{"formula": "Mg at the Σ9 symmetric tilt GB in bcc Mo with boundary plane (221) and tilt axis [11̄0]", "case": "dopant on Mo site, 3.36 dopant atoms/nm²", "xc": "r²SCAN", "d_min(Mg-Mo) [Å]": 2.81, "Bader partial charge on the Mg solute [e]": 1.56, "change in grain boundary normal expansion with respect to the clean boundary [Å]": 0.09}